Calculated properties

[r2SCAN meta-GGA] CdPb3Sn2Se4Te2 (space group C2) (remark: doubtful: the cell and its end members may not have kept one structure): ΔH_mix relative to Pb2SnSe2Te (Immm) and Cd2SnSe2Te (Immm) = 5.061 meV per atom
[r2SCAN meta-GGA] Cd3PbSn2Se4Te2 (space group C2, #5) (remark: doubtful: the cell and its end members may not have kept one structure): ΔH_mix relative to Pb2SnSe2Te (Immm) and Cd2SnSe2Te (Immm) = 7.117 meV per atom